DFT results

| Crystal | Space group | Case | Theory | Remark | Result |
|---|---|---|---|---|---|
| Rb2InGaAs2O | Cm | at 2 GPa | PET-OMAD-S+D3(BJ) (machine-learned potential) | - | volume 22.8 Å³/atom |
| Fe<sub>2</sub>Pt<sub>3</sub>Ni<sub>7</sub> intermetallic | C2/m, No. 12 | - | SevenNet-l3i5 (machine-learned potential) | without LO-TO splitting | top optical phonon 251 cm-1 |
| lanthanum gold zinc antimonide LaAuZnSb<sub>2</sub> | P3m1, No. 156 | - | HSE06 | - | energy of formation -0.71 eV/atom |
| TaPd intermetallic | P4/nmm, No. 129 | -1% uniaxial strain parallel to [100] | LAK | - | density of states within about 0.2 eV of the Fermi level 0.454 states/eV per atom; mean Fermi velocity 5.051 10⁵ m/s |
| ordered Mg<sub>0.5</sub>Hg<sub>0.5</sub>S<sub>0.25</sub>Se<sub>0.75</sub> | R3m, No. 160 | under uniaxial strain of +1.5% in the [1-100] direction, other dimensions fixed | r2SCAN | - | energy relative to the unstrained cell 1.403 meV/atom; uniaxial stress, positive in tension 1.153 GPa |
| Ta2MoSe4Te2 | P3m1 | +1.5% biaxial strain in the (0001) plane | r²SCAN+rVV10 | - | volume 24.7 Å³/atom |
| sodium lithium actinium phosphide NaLi<sub>2</sub>AcP<sub>2</sub> | P-3m1, No. 164 | -0.8% uniaxial strain parallel to [0001] | r2SCAN | - | onset of strong absorption (10 per μm) 1.850 eV; reflectance at 589 nm 31.86 %; refractive index at 589 nm 3.424; extinction coefficient at 589 nm 0.727; refractive index at 193 nm 1.419; extinction coefficient at 193 nm 2.461 |
| Mg<sub>3</sub>HfRh<sub>8</sub> intermetallic | P3m1, No. 156 | - | PBEsol | - | volume 15.6 Å³/atom |